Calculated properties

ZrMoN (space group Pmn21), on the lattice of TiMoN / r2SCAN / bulk resistivity at room temperature 20 uOhm cm
Mg$_{2}$BiS (space group R$\bar{3}$m) / PBEsol / compression modulus 56 GPa